Computed values

YAgAl in P-6m2, (11-20) surface, 11.4 Å film
functional: DFT (r2SCAN)
remark: doubtful: the cells may differ in a second way, such as a distortion that only some of them made, so their differences needn't come from the stated change
density of states within about 0.2 eV of the Fermi energy: 0.651 states/eV per atom

monoclinic Ga4AlBN4BiSb in Cm
functional: hybrid DFT (HSE06)
remark: doubtful: it includes the strain energy of another functional's geometry
energy relative to the composition-weighted average of Ga4AlBN4Sb2 and Ga4AlBN4Bi2 in their Cm forms: 32.26 meV atom⁻¹

hexagonal SrPd2In (10-10) surface in P6_3/mmc, film thickness 7.9 Å
functional: DFT (r2SCAN)
work function φ: 3.21 eV

orthorhombic MnCo5Ga6 in Immm
functional: DFT (PBEsol)
density of states within about 0.4 eV of the Fermi energy: 0.638 states/eV per atom
spin polarization ratio near the Fermi energy: -28.52 %
maximum site-projected spin moment: 1.594 μB

tetragonal Ba8Sb5Te in I-4, neutral N(i), supercell size: 28 atoms
functional: DFT (PBEsol)
density of states within about 0.4 eV of the Fermi energy: 0.637 states/eV per atom

cubic WAl (110) surface in Fd-3m, film thickness 8.8 Å
functional: r2SCAN+rVV10
work function φ: 4.81 eV

cubic ScRu2Bi in Fm-3m
functional: DFT (PBEsol)
mean atomic volume: 16.6 Å³ per atom

Ca3CuN2O in P4/mmm, (110) surface, 9.8 Å film
functional: BEEF-vdW
remark: doubtful: it includes the strain energy of another functional's geometry
surface energy σ: 0.66 J m⁻²

Cd3O2Cl2 in P21/c, (001) surface, 14.9 Å film
functional: EV93
EA: 3.68 eV

hexagonal Ta3AlB8 in P6/mmm, Cl(B) (site 1 of 2), Cl doping level: 12.5%
functional: v2-sregTM
remark: doubtful: the average over energy may be far from the value at the Fermi level itself, and can even change the other way
density of states within about 0.4 eV of the Fermi energy: 0.265 states/eV per atom

V4Cr in R-3m, (10-11) surface, 6.9 Å film
functional: DFT (PBEsol)
density of states within about 0.2 eV of the Fermi energy: 1.328 states/eV per atom

tetragonal Ca2Cu3ZnGa4 in P-4m2, neutral Ga(Cu) (4-fold site), 30-atom supercell, referenced to the pure elements
functional: r2SCAN+D3(BJ)
remark: doubtful: it includes the strain energy of another functional's geometry
formation enthalpy: -0.59 eV